Simulation summary

* NbVRu2 (space group P4/mmm), (110) surface, 4.1 Å film: PBEsol electronic DOS in a window of about ±0.2 eV centered on the Fermi energy 1.437 states/eV per atom
* Ir5InGa4 (space group P4/mmm), (101) surface, 11.8 Å film: LDA (remark: doubtful) electronic DOS in a window of about ±0.2 eV centered on the Fermi energy 0.445 states/eV per atom
* rhombohedral Pd$_2$AgCuIn (space group R3m), (11$\bar{2}$0) facet, film thickness 8.7 Å: HSEsol (remark: doubtful: the cells may differ in a second way, such as a distortion that only some of them made, so their differences needn't come from the stated change) electronic DOS in a window of about ±0.2 eV centered on the Fermi energy 0.286 states/eV per atom
* hexagonal BaMgCu$_2$ (space group P6$_3$/mmc): HSE06 electronic DOS in a window of about ±0.2 eV centered on the Fermi energy 0.503 states/eV per atom